Computed values

Task: estimate the r²SCAN result for neutral antisite Pd on the La sublattice in tetragonal InPd3La2Si4 (P-4m2) (30-atom supercell).
Answer: average outward relaxation of the first-neighbor shell around the defect -0.006 angstrom and greatest distance moved by any host atom 0.176 angstrom

Task: estimate the r²SCAN result for a neutral Nb vacancy defect (site 3 of 3) in orthorhombic Mo6Nb5Ti (Immm) (24-atom supercell).
Answer: average outward relaxation of the first-neighbor shell around the defect -0.057 angstrom and greatest distance moved by any host atom 0.081 angstrom

Q: What does r²SCAN give for a neutral Co vacancy defect in tetragonal Al5CoHf (P4/mmm) (28-atom supercell)?
A: The average outward relaxation of the first-neighbor shell around the defect is -0.019 angstrom and the greatest distance moved by any host atom is 0.032 angstrom.

Task: estimate the r²SCAN result for neutral antisite Ca on the Mg sublattice (14-fold site) in monoclinic Al4Mg8Ca (C2/m) (26-atom supercell).
Answer: average outward relaxation of the first-neighbor shell around the defect 0.059 angstrom and greatest distance moved by any host atom 0.114 angstrom

Q: What does PBEsol give for a neutral Ge-on-Zn antisite in Au4ZnGe (Fddd) (36-atom cell)?
A: The average outward relaxation of the first-neighbor shell around the defect is 0.042 angstrom and the greatest distance moved by any host atom is 0.072 angstrom.

Q: What does r²SCAN give for a neutral Ag vacancy defect in tetragonal ZnAg2La5 (I4/mcm) (32-atom supercell)?
A: The average outward relaxation of the first-neighbor shell around the defect is -0.078 angstrom and the greatest distance moved by any host atom is 0.238 angstrom.

Q: What does r²SCAN give for a neutral S vacancy in Zn4S2SeTe (Pmm2) (32-atom cell)?
A: The average outward relaxation of the first-neighbor shell around the defect is -0.180 angstrom and the greatest distance moved by any host atom is 0.792 angstrom.

Task: estimate the r²SCAN result for a neutral Pt vacancy defect (site 1 of 3) in trigonal Pt3TiSi6 (P3m1) (30-atom supercell).
Answer: average outward relaxation of the first-neighbor shell around the defect -0.126 angstrom and greatest distance moved by any host atom 0.659 angstrom

Q: What does r²SCAN give for a neutral In vacancy defect in triclinic Sn3InLa3 (P-1) (28-atom supercell)?
A: The average outward relaxation of the first-neighbor shell around the defect is -0.104 angstrom and the greatest distance moved by any host atom is 0.356 angstrom.

Q: What does r²SCAN give for a neutral Ni vacancy defect in orthorhombic NiFeLa2Ge4 (Amm2) (32-atom supercell)?
A: The average outward relaxation of the first-neighbor shell around the defect is -0.003 angstrom and the greatest distance moved by any host atom is 0.107 angstrom.

Q: What does r²SCAN give for a neutral In-on-Ag antisite (10-fold site) in Au3Ag2In4 (P3m1) (36-atom cell)?
A: The average outward relaxation of the first-neighbor shell around the defect is 0.035 angstrom and the greatest distance moved by any host atom is 0.111 angstrom.

Q: What does r²SCAN give for a neutral Ir-on-Mo antisite in TaMoIr2Co4 (Amm2) (32-atom cell)?
A: The average outward relaxation of the first-neighbor shell around the defect is -0.009 angstrom and the greatest distance moved by any host atom is 0.022 angstrom.

Task: estimate the r²SCAN result for a neutral Ca vacancy defect in rhombohedral CaLiCl3 (R3c) (40-atom supercell).
Answer: average outward relaxation of the first-neighbor shell around the defect 0.090 angstrom and greatest distance moved by any host atom 0.659 angstrom

Q: What does r²SCAN give for a neutral Zr vacancy defect (site 2 of 4) in trigonal NbZr4HfN6 (P3m1) (36-atom supercell)?
A: The average outward relaxation of the first-neighbor shell around the defect is 0.072 angstrom and the greatest distance moved by any host atom is 0.086 angstrom.

Q: What does r²SCAN give for a neutral Pt vacancy in PtIn6 (P4/mmm) (28-atom cell)?
A: The average outward relaxation of the first-neighbor shell around the defect is -0.104 angstrom and the greatest distance moved by any host atom is 0.105 angstrom.

Task: estimate the r²SCAN result for a neutral Zr vacancy defect in trigonal Ga5IrZr3 (P31m) (27-atom supercell).
Answer: average outward relaxation of the first-neighbor shell around the defect -0.034 angstrom and greatest distance moved by any host atom 0.126 angstrom